Task: estimate the transition-state theory on r2SCAN+rVV10 result for the reaction [C4H10Si]* + Ru(tmm)(CO)3 → [C4H10Si]Ru(tmm)(CO)2* + CO (Ru(tmm)(CO)3 = tricarbonyl(trimethylenemethane)ruthenium) at a full inhibitor layer of butylsilane (bound by SiH3(nBu) → SiC4H10* + H2; 6.3 per nm²), less one molecule per cell, on bare Ru(0001) (1.57 nm² cell, gas at 10 Pa) (remark: not checked against measurements; a structure isn't fully relaxed; from a constrained structure, not a true saddle; the final products' energy is unknown; the reference layer relaxed to a lower form; with estimated vibrations).
Answer: log10 of the site-normalised net rate (s⁻¹) at 150 °C, parallel reactions not considered -76.7, log10 of the site-normalised net rate (s⁻¹) at 250 °C, parallel reactions not considered -62.3 and log10 of the site-normalised net rate (s⁻¹) at 350 °C, parallel reactions not considered -52.4

Q: What does transition-state theory on optB88-vdW//r2SCAN+rVV10 give for the reaction [C8H11O2Si]* + HfCp(NMe2)3 → NMe2* + [C8H11O2Si]Hf(C5H5)(NMe2)2* (HfCp(NMe2)3 = (cyclopentadienyl)tris(dimethylamido)hafnium) at a full inhibitor layer of trimethoxy(phenyl)silane (bound by SiPh(OMe)3 + H* → SiC8H11O2* + CH4O; 2.5 per nm²) on amorphous HfO2 with 6.7 OH per nm² (1.19 nm² cell, gas at 10 Pa) (remark: not checked against measurements; from a constrained structure, not a true saddle; one patch of a glass that a learned potential made; the final products' energy is unknown; with estimated vibrations)?
A: The log10 of the site-normalised net rate (s⁻¹) at 150 °C, parallel reactions not considered is -44.5, the log10 of the site-normalised net rate (s⁻¹) at 250 °C, parallel reactions not considered is -37.3 and the log10 of the site-normalised net rate (s⁻¹) at 350 °C, parallel reactions not considered is -32.5.

Task: estimate the transition-state theory on r2SCAN+rVV10 result for the reaction O-H* + Co(iPr-amd)2 → O-Co(iPr-amd)* + HiPr-amd (Co(iPr-amd)2 = bis(N,N'-diisopropylacetamidinato)cobalt) at a full inhibitor layer of (dimethylamino)trimethylsilane (bound by SiMe3(NMe2) + H* → SiC3H9* + C2H7N; 2.8 per nm²), less one molecule per cell, on amorphous SiO2 with 4.1 OH per nm² (1.45 nm² cell, gas at 10 Pa) (remark: not checked against measurements; one patch of a glass that a learned potential made; the slab has a lower form; with estimated vibrations).
Answer: log10 of the site-normalised net rate (s⁻¹) at 150 °C, parallel reactions not considered -0.3, log10 of the site-normalised net rate (s⁻¹) at 250 °C, parallel reactions not considered -1.2 and log10 of the site-normalised net rate (s⁻¹) at 350 °C, parallel reactions not considered -1.8

Task: estimate the transition-state theory on optB88-vdW//r2SCAN+rVV10 result for the reaction O-H* + Ru(C6H6)(chd) → O-Ru(C6H6)(chd·H)* (Ru(C6H6)(chd) = (benzene)(1,3-cyclohexadiene)ruthenium) on O-terminated TiN(111) with 1 ML O on the sites of the next N layer and H on 1/3 of the O atoms (at a gas pressure of 10 Pa, in a 0.93 nm² simulation cell) (remark: r2SCAN+rVV10 missed its lab check on sticking probabilities; a lower path may exist; the product can fall back, so it assumes a further step that takes 1 s; the saddle may be that of another motion).
Answer: log10 of the site-normalised net rate (s⁻¹) at 150 °C, parallel reactions not considered -7.1, log10 of the site-normalised net rate (s⁻¹) at 250 °C, parallel reactions not considered -8.5, log10 of the site-normalised net rate (s⁻¹) at 350 °C, parallel reactions not considered -9.5 and log10 of the site-normalised net rate (s⁻¹) at 450 °C, parallel reactions not considered -10.2

Task: estimate the transition-state theory on optB88-vdW//r2SCAN+rVV10 result for the reaction [C6H6N]* + Hf(MeCp)2Me2 → Me* + [C6H6N]Hf(MeCp)2Me (Hf(MeCp)2Me2 = dimethylbis(methylcyclopentadienyl)hafnium) at a full inhibitor layer of aniline (bound by aniline → C6H6N* + ½ H2; 5.4 per nm²) on clean (111) facet of Cu (at a gas pressure of 10 Pa, in a 1.48 nm² simulation cell) (remark: not checked against measurements; a surface atom is drawn up, over an unknown barrier; an inhibitor lifts off the surface, over an unknown barrier; an unconfirmed saddle; the separated products may be too high; with estimated vibrations).
Answer: log10 of the site-normalised net rate (s⁻¹) at 150 °C, parallel reactions not considered -17.1, log10 of the site-normalised net rate (s⁻¹) at 250 °C, parallel reactions not considered -13.2 and log10 of the site-normalised net rate (s⁻¹) at 350 °C, parallel reactions not considered -10.5

Task: estimate the transition-state theory on rev-vdW-DF2//r2SCAN+rVV10 result for the reaction Ru(EtCp)2 → C14H17Ru* + H* (by C-H scission; Ru(EtCp)2 = bis(ethylcyclopentadienyl)ruthenium) at a full inhibitor layer of aniline (bound by aniline → C6H6N* + ½ H2; 2.7 per nm²), less one molecule per cell, on clean (110) facet of W (at a gas pressure of 10 Pa, in a 1.48 nm² simulation cell) (remark: not checked against measurements; a higher saddle may lie on the way; a spectator ligand has slipped on or left its metal; an unconfirmed saddle; assumes that the H is carried off; with estimated vibrations).
Answer: log10 of the site-normalised net rate (s⁻¹) at 150 °C, parallel reactions not considered 3.5, log10 of the site-normalised net rate (s⁻¹) at 250 °C, parallel reactions not considered 2.6 and log10 of the site-normalised net rate (s⁻¹) at 350 °C, parallel reactions not considered 1.9